DFT results

Within r²SCAN+rVV10, the cesium hafnium nitride CsHf₈N₁₀ (P2₁/m, #11) is found to have a mean atomic volume of 14 Å³ per atom.

Al₆Co₈Ge₂NaSr₂ (P4/mmm, #123) was studied in r²SCAN, where its mean atomic volume equals 17 Å³ per atom.

Ba₂CuPd₁₀S₂Sb₁₂Sc₁₂ (Pmm2, #25) was studied in r²SCAN, where its mean atomic volume equals 23 Å³ per atom.

Within r²SCAN, As₂Se₇Sr₁₀ (Pnnm, #58) is found to have a mean atomic volume of 32 Å³ per atom.